Compound & Space group & Case & Theory & Remark & Result \\
\hline
vanadium mononitride & P-6m2 & Mn solute, element-rich limits at μi = μi(pure element) or where a vacancy formation energy reaches zero, other compounds neglected & PBEsol on r²SCAN geometries & not checked against measurements; this route is in doubt & equilibrium Ea for interstitial diffusion from the ground-state site, V-rich 7.64 eV; equilibrium Ea for interstitial diffusion from the ground-state site, N-rich 10.40 eV \\
tantalum disilicide & P6222 & Be solute, element-rich limits at μi = μi(pure element) or where a vacancy formation energy reaches zero, other compounds neglected & RPBE on r²SCAN geometries & not checked against measurements & equilibrium Ea for interstitial diffusion from the ground-state site, Ta-rich 3.65 eV; equilibrium Ea for interstitial diffusion from the ground-state site, Si-rich 2.98 eV \\
titanium diboride & P6/mmm & Rh solute, element-rich limits at μi = μi(pure element) or where a vacancy formation energy reaches zero, other compounds neglected & r2SCAN & not checked against measurements; may not be converged with the cell's size; this route is in doubt & equilibrium Ea for interstitial diffusion from the ground-state site, Ti-rich 6.28 eV; equilibrium Ea for interstitial diffusion from the ground-state site, B-rich 9.09 eV \\
iridium dioxide & P42/mnm & Ge solute, element-rich limits at μi = μi(pure element) or where a vacancy formation energy reaches zero, other compounds neglected & optB86b-vdW on r²SCAN geometries & not checked against measurements & equilibrium Ea for interstitial diffusion from the ground-state site, Ir-rich 6.61 eV; equilibrium Ea for interstitial diffusion from the ground-state site, O-rich 9.44 eV \\
tantalum mononitride & P-6m2 & Mg solute, element-rich limits at μi = μi(pure element) or where a vacancy formation energy reaches zero, other compounds neglected & r2SCAN & not checked against measurements & equilibrium Ea for interstitial diffusion from the ground-state site, Ta-rich 10.75 eV; equilibrium Ea for interstitial diffusion from the ground-state site, N-rich 13.41 eV \\
nickel monosilicide & Pnma & Rh solute, element-rich limits at μi = μi(pure element) or where a vacancy formation energy reaches zero, other compounds neglected & RPBE on r²SCAN geometries & not checked against measurements & equilibrium Ea for interstitial diffusion from the ground-state site, Ni-rich 3.23 eV; equilibrium Ea for interstitial diffusion from the ground-state site, Si-rich 4.15 eV \\
nickel disilicide & Fm-3m & Rh solute, element-rich limits at μi = μi(pure element) or where a vacancy formation energy reaches zero, other compounds neglected & r2SCAN & not checked against measurements & equilibrium Ea for interstitial diffusion from the ground-state site, Ni-rich 4.55 eV; equilibrium Ea for interstitial diffusion from the ground-state site, Si-rich 4.82 eV \\
trimolybdenum silicide & Pm-3n & Cu solute, element-rich limits at μi = μi(pure element) or where a vacancy formation energy reaches zero, other compounds neglected & PBEsol on r²SCAN geometries & not checked against measurements & equilibrium Ea for interstitial diffusion from the ground-state site, Mo-rich 6.14 eV; equilibrium Ea for interstitial diffusion from the ground-state site, Si-rich 4.80 eV \\
titanium disilicide & Cmcm & Mn solute, element-rich limits at μi = μi(pure element) or where a vacancy formation energy reaches zero, other compounds neglected & PBEsol on r²SCAN geometries & not checked against measurements & equilibrium Ea for interstitial diffusion from the ground-state site, Ti-rich 4.76 eV; equilibrium Ea for interstitial diffusion from the ground-state site, Si-rich 4.55 eV \\
tungsten disilicide & I4/mmm & Rh solute, element-rich limits at μi = μi(pure element) or where a vacancy formation energy reaches zero, other compounds neglected & r2SCAN & not checked against measurements; may not be converged with the cell's size; this route is in doubt & equilibrium Ea for interstitial diffusion from the ground-state site, W-rich 6.52 eV; equilibrium Ea for interstitial diffusion from the ground-state site, Si-rich 7.46 eV \\
Ta4N5 & I4/m & Ga solute, element-rich limits at μi = μi(pure element) or where a vacancy formation energy reaches zero, other compounds neglected & r2SCAN & not checked against measurements; this route is in doubt & equilibrium Ea for interstitial diffusion from the ground-state site, Ta-rich 4.43 eV; equilibrium Ea for interstitial diffusion from the ground-state site, N-rich 6.03 eV \\
tantalum monocarbide & Fm-3m & In solute, element-rich limits at μi = μi(pure element) or where a vacancy formation energy reaches zero, other compounds neglected & optB86b-vdW on r²SCAN geometries & not checked against measurements & equilibrium Ea for interstitial diffusion from the ground-state site, Ta-rich 11.60 eV; equilibrium Ea for interstitial diffusion from the ground-state site, C-rich 12.19 eV \\
hafnium & P63/mmc & Ag solute & RPBE on r²SCAN geometries & the same calculation in r2SCAN missed its lab check; this route is in doubt & equilibrium Ea for interstitial diffusion, from the ground-state site 3.25 eV \\